First-principles data

[rev-vdW-DF2] BaSn2Ge2 in I4/mmm: D(E) averaged from about 0.4 eV below to about 0.4 eV above EF = 0.379 states/eV per atom
[HSE06+D3(BJ)] rhombohedral Bi2Se3 in R-3m, Sr substituting for Bi, 1 in 14: calculated largest Eg near the Fermi energy = 1.004 eV, calculated E_gap (HOMO-LUMO) = 0.000 eV [lab value: undoped Bi2Se3 (R-3m): band gap = 0.3 eV (298 K)]